Simulation summary

Q: What does ωB97M-V//r2SCAN+rVV10 give for the reaction O-H* + Mo(cht)(CO)3 → O-Mo(CO)3(cht·H)* (Mo(cht)(CO)3 = tricarbonyl(cycloheptatriene)molybdenum) at a full inhibitor layer of bis(dimethylamino)dimethylsilane (bound by SiMe2(NMe2)2 + H* → SiC4H12N* + C2H7N; 2.1 per nm²) on a-SiO2 (4.1 OH/nm²) (surface cell area 1.45 nm²) (remark: not checked against measurements; one patch of a glass that a learned potential made; the slab has a lower form)?
A: The TS energy relative to separated reactants is 0.96 eV, the activation barrier relative to the adsorbed state is 1.88 eV, the ETS(inhibited) − ETS(uninhibited), each at its best site is 0.93 eV and the E(adsorbed products) − E(separated reactants) is 0.01 eV.